RPBE gives N diffusion along the coincidence interface of Ir(111) with N-terminated wurtzite AlN(000-1) (lattices matched 4:3 by surface cells, in-plane rotation 30°, AlN lattice strained to fit by 1% and 1%) (remark: the same calculation in r2SCAN missed its lab check; an idealized interface) an energy of substitutional N relative to the lowest-energy N configuration there of 1.27 eV and an E(N_i) − E(most stable N state there) of 0.00 eV.